- the transition state in the aqueous cleavage of the Si-H bond of Si(OH)-H on an edge of a ten-atom cage cut from silicon and capped with H, as on a (100) face (a cluster model of silicon) by HF2⁻ with NH4⁺, 3 further explicit waters, etchant at 1 mol/L, its parts already together, direct path with no adduct; at this point: Si-F forms, Si-H breaks and 2 H transfers: B3LYP-D4/C-PCM Si–H distance to the leaving group 1.867 angstrom, magnitude of the imaginary vibrational frequency 834 cm-1, Si-F distance (forming bond) 1.695 angstrom, attack angle relative to the bond to the leaving group 81 deg
- second transition state in the aqueous oxidation of the Si-H bond of Si(SiH3)2(OH)-H (a cluster model of silicon) by peracetic acid with HF, 3 further explicit waters, etchant at 1 mol/L, its parts already together, multistep oxidation; at this point: 4 H transfers: B3LYP-D4/C-PCM Si–H distance to the leaving group 1.482 angstrom, magnitude of the imaginary vibrational frequency 266 cm-1
- transition state for gas-phase oxidative addition of SiH4 to RhH(PF3)3 to give RhH2(SiH3)(PF3)3, reaction step 2 of 2 on the singlet potential energy surface: ωB97X-D3(BJ) Si–H separation for the bond that undergoes scission in the reaction 1.57 angstrom, Mayer bond order of the reaction's scissile Si–H bond 0.66, distance between the Rh and Si atoms that become bonded in the reaction 2.73 angstrom, Mayer bond order (MBO) of the Rh–Si bond created during the reaction 0.37, distance between the Rh and H atoms that become bonded in the reaction 1.77 angstrom, Mayer bond order (MBO) of the Rh–H bond created during the reaction 0.32
- transition state for the gas-phase protolysis reaction SiHCl2OCH3 + CH3OH → SiCl2(OCH3)2 + H2, on the S = 0 spin surface: ωB97X-D3(BJ) Si-H distance (breaking bond) 1.68 angstrom, Mayer bond order for the Si-H bond being cleaved 0.57, H-O distance (breaking bond) 1.15 angstrom, Mayer bond order for the H-O bond being cleaved 0.47, Si-O distance (forming bond) 1.79 angstrom, Mayer's bond order for the nascent silicon-oxygen bond 0.78
- intermediate in the aqueous oxidation of the Si-H bond of Si(SiH3)F2-H (a cluster model of silicon) by peracetic acid with HF, 3 further explicit waters, etchant at 1 mol/L, its parts already together, multistep oxidation; at this point: adduct: B3LYP-D4/C-PCM Si–H distance to the leaving group 1.484 angstrom, length of the new Si-O bond 1.863 angstrom, angle between the newly formed bond and the leaving-group bond 81 deg
- transition state in the aqueous cleavage of the Si-H bond of Si-H on the dimer of a nine-atom cage cut from Si(100) and capped with H (a cluster model of silicon) by acid hydrolysis with H3O⁺, 3 further explicit waters, etchant at 1 mol/L, direct path with no adduct; at this point: Si-O forms, Si-H breaks and H transfer: B3LYP-D4/C-PCM Si–H distance to the leaving group 1.706 angstrom, magnitude of the imaginary vibrational frequency 883 cm-1, Si-O distance (forming bond) 1.806 angstrom, attack angle relative to the bond to the leaving group 81 deg
- transition state of the gas-phase protolysis SiH(N(CH3)2)(NH2)2 + NH3 → Si(N(CH3)2)(NH2)3 + H2, on the S = 0 spin surface: ωB97X-D3(BJ) Si-H distance (breaking bond) 1.92 angstrom, Mayer bond order for the Si-H bond being cleaved 0.47, H-N distance (breaking bond) 1.20 angstrom, Mayer bond order for the H-N bond being cleaved 0.50, Si-N distance (forming bond) 1.87 angstrom, Mayer's bond order for the nascent silicon-nitrogen bond 0.73
- gas-phase formation of SiHCl2OC(CH3)(O) and H2 from SiH2Cl2 and CH3C(O)OH by protonolysis: ωB97X-D3(BJ) first reactant's reacting Si–H bond length 1.47 angstrom, Mayer bond order in reactant 1 of the Si–H bond involved in the reaction 0.94, q_Hirshfeld(Si) in the first reactant 0.35 e, bond distance d(H–O) (reactant 2, reacting bond) 0.97 angstrom, Mayer bond order in reactant 2 of the H–O bond involved in the reaction 0.95
- reactant complex of the gas-phase ligand exchange SiH(CH3)2(N(CH3)2) + Al(CH3)3 → Si(CH3)3(N(CH3)2) + AlH(CH3)2, singlet state: ωB97X-D3(BJ) Si–H separation for the bond that undergoes scission in the reaction 1.48 angstrom, Mayer bond order of the reaction's scissile Si–H bond 0.96, Al–C separation for the bond that undergoes scission in the reaction 1.98 angstrom, Mayer bond order of the reaction's scissile Al–C bond 1.04, distance between the Si and C atoms that become bonded in the reaction 3.42 angstrom, Mayer bond order (MBO) of the Si–C bond created during the reaction 0.04
- second transition state in the aqueous oxidation of the Si-H bond of Si(OH)3-H by H2O2 with HF, 3 further explicit waters, etchant at 1 mol/L, its parts already together, multistep oxidation; at this point: H-O forms, Si-H breaks, O-O breaks and H transfer: B3LYP-D4/C-PCM Si–H distance to the leaving group 1.585 angstrom, magnitude of the imaginary vibrational frequency 641 cm-1
- third transition state in the aqueous oxidation of the Si-H bond of SiH2(NH2)-H (a cluster model of hydrogen-rich nitride or polysilazane) by HO2⁻, 3 further explicit waters, etchant at 1 mol/L, multistep oxidation; at this point: Si-O forms: B3LYP-D4/C-PCM Si–H distance to the leaving group 1.514 angstrom, magnitude of the imaginary vibrational frequency 141 cm-1, Si-O distance (forming bond) 2.498 angstrom, attack angle relative to the bond to the leaving group 174 deg
- the transition state of the gas-phase ligand exchange GeH4 + SiCl4 → GeH3Cl + SiHCl3, singlet path: ωB97X-D3(BJ) Si-H distance (forming bond) 1.59 angstrom, Mayer's bond order for the nascent silicon-hydrogen bond 0.56